DFT (PBEsol) gives Pd5NiGe3 (space group Amm2) a formation energy of -0.54 eV/atom.